At the r²SCAN+rVV10 and r²SCAN level, ordered Mg0.5Zn0.5Se [#26] shows an electron Fröhlich parameter α_e of 0.555, an electron polaron binding energy of 20 meV, an electron polaron mass of 0.19 m_e, a Fröhlich α (holes) of 1.43, a binding energy of the hole polaron of 52 meV and a polaron effective mass m_p* (holes) of 1.7 m_e.